Within PBEsol at r²SCAN's lattice, a defect pair of a P antisite on the In site and Sn at the In position in zinc-blende indium phosphide (defect charge +1, Cs point symmetry) is found to have a mean distance from P to 3 P neighbours (for the defect's P, 64-site cell, one k-point) of 2.267 Å.